- Ag4Mg3PbPt4 (No. 25): MACE-MPA-0 (machine-learned potential) highest zone-centre vibration of the computed cell 261.6 cm⁻¹
- ordered PtSe1.5S0.5, two-dimensional structure: PBEsol highest zone-centre vibration of the computed cell 316.1 cm⁻¹
- 1T-stannic selenide (No. 164): r2SCAN+D3(BJ) highest zone-centre vibration of the computed cell 251.0 cm⁻¹
- zinc blende Si0.5Ge0.5: PW91 highest zone-centre vibration of the computed cell 397.6 cm⁻¹